AlCu, (010) slab, ~8 Å thick, indexed on the ordered crystal's axes, outermost Al replaced by In | PBEsol | work function: 4.33 eV
PtSi2Zr2(100) (Immm), 3.8 Å thick layer | PBEsol | work function: 4.13 eV
Ca9In4(101) (I4/m), 4.9 Å thick layer | r²SCAN | work function: 2.65 eV
V4Mo, (0001) film, about 9 Å thick ({111} on the underlying cubic axes), with Ta for the outermost V | HSEsol | work function: 3.31 eV
SbSc2Te(11-20) (R3m), 4.0 Å thick layer | LDA | work function: 4.25 eV
Sc6IrSb2 (P-62m), (10-10) surface, 13.2 Å film | HSE12 | work function: 3.12 eV
ordered AlP0.5As0.5(11-20) (P-6m2), 10.9 Å thick layer | LDA (remark: doubtful) | work function: 5.69 eV
orthorhombic dimolybdenum carbide(110), 11.1 Å thick layer | PBEsol | work function: 3.88 eV; vs experiment: Mo2C (phase not stated): work function 4.74 eV